[r2SCAN] a-GaZnO (Ga:Zn = 1:2), Zn atom (bonded to 4 O and 1 H; to 4 O without the defect; 1.73 Å from the defect) at interstitial H (charge -1; as H on metal; nearest metals Zn at 1.6 Å, Zn at 1.7 Å, Zn at 2.0 Å, Zn at 2.7 Å and Zn at 3.4 Å) (remark: such values missed their lab check; a learned potential made the glass; usually not the lowest form at this charge): quadrupole coupling C_Q of ⁶⁷Zn = -10.1 MHz, field-gradient asymmetry η = 0.55
[r2SCAN] a-InZnO (In:Zn = 1:5), Zn atom (bonded to 4 O at 1.98 to 2.07 Å), quenched, defect-free, sample ID 5 (remark: such values missed their lab check; a learned potential made the glass): quadrupole coupling C_Q of ⁶⁷Zn = 19.8 MHz, field-gradient asymmetry η = 0.62
[r2SCAN] a-InZnO (In:Zn = 2:1), Zn atom (neighbours O at 1.93, 1.94 and 2.06 Å; H at 1.74 Å; nearest metal Zn at 2.85 Å; 1.74 Å from the defect) at interstitial H (charge -1; as H on metal; nearest metals Zn at 1.7 Å, In at 1.9 Å, Zn at 2.8 Å, Zn at 3.0 Å and Zn at 3.4 Å) (remark: such values missed their lab check; a learned potential made the glass; usually not the lowest form at this charge; includes a lasting rearrangement of the glass): quadrupole coupling C_Q of ⁶⁷Zn = -24.8 MHz, field-gradient asymmetry η = 0.49
[r2SCAN] a-GaZnO (Ga:Zn = 5:1), Zn atom (bonded to 4 O at 1.94 to 2.02 Å), quenched, defect-free, sample ID 3 (remark: such values missed their lab check; a learned potential made the glass): quadrupole coupling C_Q of ⁶⁷Zn = 31.8 MHz, field-gradient asymmetry η = 0.30